Simulation summary

zinc sulfide, (110) thin film, about 10 Å thick, with Se for the outermost S
functional: DFT (LDA)
calculated band-gap energy: 1.98 eV

full-Heusler AlNi2Mn, (1 1 0) face, 6.1 Å film
functional: DFT-PBEsol
calculated band-gap energy: 0.00 eV

Y2C2IBr (Cm), sheet, 1 layer
functional: DFT (LDA)
density of states N(E) averaged over approximately E_F ± 0.2 eV: 0.280 states/eV per atom

Ga3As2PO12 (C2)
functional: DFT-r2SCAN
highest zone-center phonon frequency of the computed cell: 1148 1/cm
energy of mixing ΔE_mix (reference states: GaPO4 and GaAsO4, both in space group P3121): 1.101 meV atom⁻¹

CrMoS2Se2 (P3m1), neutral Se vacancy defect (Vac(Se)) (next to 3 Cr), 24-atom cell
functional: rev-vdW-DF2
remark: doubtful: the moment doesn't fit the electron count, so bands are partly filled on this k-mesh
total magnetic moment per cell: 3.25 μB
max. atomic spin moment m_s: 1.477 μB

Cu3SbSe4 (I-42m), (1 0 0) face, 14.1 Å film
functional: DFT-PBEsol
remark: doubtful: the cell's symmetry or starting geometry may have kept it from a lower structure
density of states N(E) averaged over approximately E_F ± 0.2 eV: 0.515 states/eV per atom

PtLi2Sb (F-43m), (1 1 0) face, 13.5 Å film
functional: DFT-PBE
density of states N(E) averaged over approximately E_F ± 0.2 eV: 0.342 states/eV per atom

wurtzite CdS (P63mc)
functional: TPSS
calculated widest gap in the density of states around E_F: 1.306 eV
calculated electronic gap between occupied and empty levels: 1.306 eV
measured: band gap = 2.5 eV (wurtzite)

MnVP (P4/nmm), (1 0 0) face, 8.7 Å film
functional: DFT-PBEsol
remark: doubtful
work function Φ: 4.43 eV

cubic lithium antimonide
functional: DFT-PBE
a-axis lattice constant: 6.556 angstrom
D_calc: 3.361 g/cm3
mean nearest-neighbor separation: 2.839 angstrom
minimum interatomic distance: 2.839 angstrom
measured: a = 6.559 Å (β, cubic, high-temperature phase), density = 3.34 g/cm³ (β, X-ray density)

PbSb2O6-type calcium metaantimonate (P-31m), O-site N (N(O)), 16.7% N
functional: DFT-r2SCAN
a-axis lattice constant: 5.308 angstrom
c-axis lattice parameter: 5.038 angstrom
average distance from the dopant site to its 2 nearest neighbors: 2.074 angstrom
atomic volume change ΔΩ/Ω_0: 2.100 %

ZrHfS4 (C2/m), 2D slab, 1 layer
functional: PBE+D3(BJ)
energy of cleavage: 0.40 J m-2

Mg3ZnO4 (Pm-3m), neutral Mg vacancy, 32-atom cell
functional: DFT-PBEsol
average outward displacement of the defect's nearest neighbors: 0.112 angstrom
largest atomic shift in the host crystal: 0.126 angstrom

moganite (silica) (C2/c), O-site N (N(O)) (site 2 of 3), 4.17% N
functional: AM05
total magnetic moment per cell: 1 μB
max. atomic spin moment m_s: 0.703 μB

θ-Ga2Cu, (0 0 1) face, 5.8 Å film
functional: PET-OMat-S (machine-learned potential)
γ_surf: 0.76 J m-2

AlFeMo (I4mm), (1 0 0) face, 4.2 Å film
functional: DFT-PBE
remark: doubtful: it includes the strain energy of another functional's geometry
γ_surf: 2.86 J m-2

TaC, (001) film, about 13 Å thick, with Mo for the outermost Ta
functional: DFT-PBE
density of states N(E) averaged over approximately E_F ± 0.2 eV: 0.429 states/eV per atom

RbCsClI (Cmm2)
functional: PET-OMAD-S (machine-learned potential)
atomic volume: 37.3 Å3/atom

TiSi2TaC4 (P3m1)
functional: PET-OMat-S (machine-learned potential)
ΔE_f: -0.09 eV per atom

Zn4ZrSb2As2 (P4/mmm)
functional: DFT-PBEsol
a-axis lattice constant: 3.936 angstrom
c-axis lattice parameter: 12.66 angstrom

Ba3SrZr2O8 (Amm2)
functional: HSE06@PBE
calculated band-gap energy: 5.05 eV

wurtzite MgS (P63mc), neutral Mg vacancy, 36-atom cell
functional: DFT (LDA)
total magnetic moment per cell: 2.003 μB
max. atomic spin moment m_s: 0.227 μB

HfSeTe (Cm), 2D slab, 1 layer
functional: r²SCAN+rVV10
work function Φ: 4.88 eV

Cu2SSe (P3m1), neutral Se vacancy defect (Vac(Se)) (site 3 of 3), 36-atom cell, from the pure elements
functional: DFT (LDA)
remark: doubtful: it includes the strain energy of another functional's geometry
E_f: 2.30 eV